formula & space group & case & functional & result \\
\hline
Ti3ZnGa3Ge2 & P-62m & - & GGA-PBEsol & volume 15 Å³/atom \\
Cd3HgS4 & Cmmm & on the lattice of Mg3HgS4 & GGA-PBEsol & mean distance to the nearest neighbour 2.586 Å; mean distance from the Cd site to its 6 nearest neighbours 2.632 Å \\